Computed values

crystal  symmetry  system  method  remark  shortest interatomic distance d_min [Å]
In5N2AsSb2  Cm  -  r2SCAN meta-GGA  -  2.172
arsenopyrite-type FeAsSe  -  -  r2SCAN meta-GGA  -  2.305
Nb2NiGe2  C2/m  -  r2SCAN meta-GGA  -  2.267
Hf2V2C3  C2/m  -  DFT (PBEsol)  -  2.008
Cu4ZnAl  C2/m  -  r2SCAN meta-GGA  -  2.547
CoAgCu  C2/m  -  r2SCAN meta-GGA  -  2.444
Ba8ZnGa2  C2/m  -  r2SCAN meta-GGA  -  3.341
K2IrCl2Br4  C2/m  -  r2SCAN meta-GGA  -  2.321
Cu2HfSe2Te  C2/m  -  HSE06 hybrid DFT  -  2.441
AuTe2Cl  Cm  -  r2SCAN meta-GGA  -  2.685
MoPAs  C2/m  -  r2SCAN meta-GGA  -  2.260
Ti2Ta  P6/mmm  (10-11) surface, 11.3 Å film  r2SCAN meta-GGA  doubtful: the cells may differ in a second way, such as a distortion that only some of them made, so their differences needn't come from the stated change  2.661
Ba2RuO2Se2  C2/m  -  r2SCAN meta-GGA  -  1.927
CsO3  P21/c  -  DFT (PBEsol)  -  1.343
CsPdBr3  C2/c  -  r2SCAN meta-GGA  -  2.457
CaFeIrP2  I-4m2  (100) surface, 5.8 Å film  DFT (PBEsol)  doubtful: the cells may differ in a second way, such as a distortion that only some of them made, so their differences needn't come from the stated change  2.090
VAu  P21/m  -  r2SCAN meta-GGA  -  2.473
LaGa3  C2/m  -  r2SCAN meta-GGA  -  2.478
SnGeSeTe  Cc  -  DFT (PBEsol)  -  2.588
BaAgBiS3  P21/m  -  HSE06 hybrid DFT  -  2.583
FrGaS2  C2/c  -  HSE06 hybrid DFT  -  2.286
V6Mo2Mn  C2/m  -  r2SCAN meta-GGA  -  2.502
HfTi2MoN4 (11-20) surface  P-3m1  t_film = 5.9 Å  r2SCAN meta-GGA  doubtful: the cells may differ in a second way, such as a distortion that only some of them made, so their differences needn't come from the stated change  1.883
MgAg2SiSSe3  Cm  -  HSE06 hybrid DFT  -  2.144
FeNb2O6  C2/m  -  HSE06 hybrid DFT  -  1.776
Al5P3As2  C2  -  r2SCAN meta-GGA  -  2.375
CaScAuTe3  P21/m  -  DFT (PBEsol)  -  2.739
Sr3Au4Al2  C2/m  -  r2SCAN meta-GGA  -  2.578
BaRhPdBi2  P21/m  -  DFT (PBEsol)  -  2.699
CsAsF4  C2  -  HSE06 hybrid DFT  -  1.751
B3NPAs  Cm  -  r2SCAN meta-GGA  -  1.562
Ti2Se3  P21/m  -  r2SCAN meta-GGA  -  2.509